First-principles data

Pca2_1 Hf0.5Zr0.5O2:(Y,Sc) with 3.12% Y and 3.12% Sc on the cation sublattice and 1.56% charge-compensating V_O on the O sublattice, no applied stress, one quasirandom Hf15Zr15YScO63 supercell, single-domain homogeneous reversal, Pbcm-mediated, O crossing from one side of the cation planes to the other by r2SCAN+rVV10 -> volume per cation site at the transition state 33.00 Å^3, calculated energy band gap (at the transition state) 3.83 eV
CH2CCHCH/Ir(111) by rev-vdW-DF2 (remark: this method missed its lab check) -> formation energy w.r.t. CH4(g) + H2(g) 3.07 eV
amorphous-phase SrTiO3, reaction Sr-O + H2O → Sr-OH + H-O of one molecule with one Sr-O bond, attack at Sr in 7-fold O coordination, breaking a typical 2.65 Å bond to O, which has 1 Ti and 3 Sr nearest neighbors and bond angles of 101°, 116° and 125° with that bond by r2SCAN+rVV10 (remark: barely checked against measurements; a learned potential made the glass; other bonds change too; probably about 0.2 eV too low, to judge by coupled cluster on molecules; the search is unsure in glasses with a metal; a higher saddle may lie on the way) -> ΔE‡ (relative to the separated gas molecule and glass) 0.06 eV
RuTi [Pm-3m], cobalt-for-ruthenium substitution by DFT-r2SCAN -> q_Bader(Co) -0.83 e, local magnetic moment on Co 1.51 Bohr magnetons, Ω_rel -1.5 Å^3, d_min(Co-Ti) 2.64 Å, d_min(Co-Ru) 3.06 Å